crystal  system  functional  Co-N internuclear distance for the bond broken in going from reactants to products [angstrom]  Mayer bond order of the Co–N bond broken in the reaction  B-H internuclear distance for the bond broken in going from reactants to products [angstrom]  Mayer bond order of the B–H bond broken in the reaction  r(Co–H) for the bond made in the reaction [angstrom]  cobalt-hydrogen bond order from Mayer analysis for the bond that the reaction forms
the transition state of the gas-phase ligand exchange Co(Me-amd)2 + BH3 → CoH(Me-amd) + BH2N(C(CH3)(NCH3))(CH3)  quartet path, step 2 of 2; Me-amd: N,N'-dimethylacetamidinate  ωB97X-D3(BJ)  2.10  0.36  3.40  0.00  1.61  0.94